* lead tin selenide Pb4SnSe5 (I4/mmm), -0.8% uniaxial strain along [001]: GGA-PBE mean transverse strain ε_trans 0.075 %
* AgScSe2 (I41/amd), -2% uniaxial strain along [110]: GGA-PBE mean transverse strain ε_trans 1.042 %
* titanium niobium nitride Ti5NbN6 (P-3m1), +2.25% uniaxial strain along [1-100]: r²SCAN mean transverse strain ε_trans -0.567 %
* α-Ge3N4, +1.2% uniaxial strain along [0001]: GGA-PBEsol mean transverse strain ε_trans -0.297 %
* ScNbCS (R3m), -1.6% uniaxial strain along [0001]: r²SCAN mean transverse strain ε_trans 0.380 %
* gadolinium cobalt silicide GdCo2Si2 (I4/mmm), +1.2% uniaxial strain along [001]: GGA-PBE mean transverse strain ε_trans -0.324 %
* Ge2InSbTe5 (P3m1), -3% uniaxial strain along [1-100]: rVV10 mean transverse strain ε_trans 1.122 %
* zirconium oxide Zr3O (R-3c), +1.5% uniaxial strain along [0001]: GGA-PBE mean transverse strain ε_trans -0.438 %